DFT results

Fe2O3 in C2/c, No. 15 by r2SCAN+U → density 4.84 g/cm³, energy above competing phases 59 meV/atom; vs measured: Fe2O3 (hematite, R-3c): density = 5.2 g/cm³ (298 K)
Y2Co3Zn14 in R-3m, No. 166 by r2SCAN → density 7.47 g/cm³, energy above competing phases 14 meV/atom, cohesive energy 2.51 eV/atom, states at Fermi level 0.42 per eV per atom
Ba3Bi5O12 in P1, No. 1 by r2SCAN → density 8.10 g/cm³, cohesive energy 4.34 eV/atom, states at Fermi level 0.128 per eV per atom
NaMg4As3 in R-3m, No. 166 by r2SCAN → density 3.09 g/cm³, energy above competing phases 24 meV/atom, cohesive energy 2.84 eV/atom